Calculated properties

Sc$_{5}$PSe$_{5}$ [C2/m] by r2SCAN meta-GGA → mean Bader basin volume (Sc) 10.9 Å³, mean Bader basin volume (P) 28.4 Å³, mean Bader basin volume (Se) 30.8 Å³
Y$_{5}$Ru$_{3}$Ga$_{2}$ [I2$_{1}$3] by r2SCAN meta-GGA → absorption of a small sphere in water (400 to 700 nm) 11 μm²/μm³, absorption of a small sphere in water (700 to 1350 nm) 4.5 μm²/μm³